## hexagonal Ag₃As (trisilver arsenide) (space group P6₃/mmc, hexagonal), (0001) surface, 7.2-Å-thick slab
PBE results
work function φ: 4.6 eV

## Sb₄SSe₅, neutral Se-site vacancy (site 2 of 3) in a sheet, 20 atoms per supercell, pure elements as reference
TPSS results
remark: doubtful: it includes the strain energy of another functional's geometry
formation enthalpy: 1.3 eV

## Li2SO (space group P63mc)
PBE+D3(BJ) results
remark: doubtful: the gap is so narrow that the bands may be crossed or inverted
calculated energy band gap: 0.0 eV

## orthorhombic TiHfSi₂ (space group Pmn2₁, orthorhombic), (100) surface, 5.6-Å-thick slab
PET-OMat-S (machine-learned potential) results
γ_surf: 1.8 J m-2

## orthorhombic PtSi (space group Pnma), (010) surface, 5.4 Å film
SevenNet-l3i5 (machine-learned potential) results
γ_surf: 1.4 J m-2

## cubic B₄Sb₃As (space group P-43m, cubic)
PBEsol results
K0: 112 GPa

## In4Te2SeS (space group Cm), sheet, 1 layer
HSE06@PBE results
calculated energy band gap: 1.6 eV

## trigonal Al₄Se₃S (space group P3m1, trigonal), Pb replacing Al (site 2 of 4), biaxial ε∥ = +3% on (0001), doping level 1/16
LDA results
calculated largest spacing between adjacent energy levels near the Fermi level: 0.551 eV
calculated occupied-unoccupied gap: 0.000 eV

## orthorhombic Ti₃ZrO₈ (space group Cmmm, orthorhombic)
PBE results
volume: 11 Å³/atom

## L21 FeCo₂Si, Ru replacing Fe, 1 out of 8
PBEsol results
a-axis length: 5.566 Å
average distance from the dopant site to its 8 nearest neighbors: 2.496 Å
relative change in mean atomic volume: 0.974 %

## hexagonal RuBr₃ (ruthenium tribromide) (space group P6₃/mcm, hexagonal), ε_biaxial = +1.2%, strain plane (0001)
r2SCAN+rVV10 results
remark: doubtful
electronic density of states near the Fermi level (within about 0.4 eV): 0.560 states/eV per atom

## BN (boron nitride), (110) slab, around 8 Å in thickness
PBE0@PBE results
valence band maximum below the vacuum level: 7.9 eV

## orthorhombic CsCNS (space group Pnma, orthorhombic), (100) surface, 15.9-Å-thick slab
r2SCAN results
CBM depth below vacuum: 0.9 eV

## vacancy-ordered double perovskite rubidium hexachloropalladate(IV), (111) surface, 22.8-Å-thick slab
r2SCAN results
CBM depth below vacuum: 5.5 eV

## orthorhombic Ga₂In₃As₅ (space group Imm2, orthorhombic), (100) surface, 8.4-Å-thick slab
r2SCAN results
valence band maximum below the vacuum level: 5.2 eV

## orthorhombic V₂WHfO₈ (space group Pmmm, orthorhombic)
r2SCAN+rVV10 results
electronic density of states near the Fermi level (within about 0.4 eV): 0.365 states/eV per atom
spin polarization P close to the Fermi level: 80.51 %
largest local magnetic moment (spin contribution): 1.761 Bohr magnetons

## HgZnSeTe (space group P3m1), (11-20) surface, 4.3 Å film
vdW-DF-cx results
valence band maximum below the vacuum level: 5.7 eV

## rhombohedral Al₄Ga₃P₇ (space group R3m, rhombohedral), Pb replacing Ga (site 3 of 3), 1 out of 9
HSE06 results
calculated largest spacing between adjacent energy levels near the Fermi level: 1.135 eV
calculated occupied-unoccupied gap: 0.109 eV
largest local magnetic moment (spin contribution): 0.106 Bohr magnetons

## Ga₄TeS₃, isolated sheet
HSE06@PBE results
remark: doubtful
CBM depth below vacuum: 3.9 eV

## Sr (space group Fm-3m)
PBE results
a-axis length: 6.026 Å
density: 2.659 g/cm³
average nearest-neighbor distance: 4.261 Å
mean bond length at the Sr site for 12-fold coordination: 4.261 Å
measured: a = 6.06 Å (fcc, 298 K), density = 2.54 g/cm³ (at STP)

## CaCdBr4 (space group P2/m), sheet, 1 layer
PBE+D3(BJ) results
average nearest-neighbor distance: 2.826 Å
z_max − z_min of the atomic positions: 3.228 Å
a-axis length: 4.098 Å
lattice parameter b: 7.062 Å

## orthorhombic In₃Lu₂N₅ (space group Immm, orthorhombic), (001) surface, 8.3-Å-thick slab
optB88-vdW results
work function φ: 4.8 eV

## Cs3RbH4 (space group Pm-3m)
r2SCAN results
volume: 31 Å³/atom

## trigonal SnGe₂SeTe₂ (space group P3m1, trigonal), (11-20) surface, 8.3-Å-thick slab
HSE06 results
valence band maximum below the vacuum level: 4.9 eV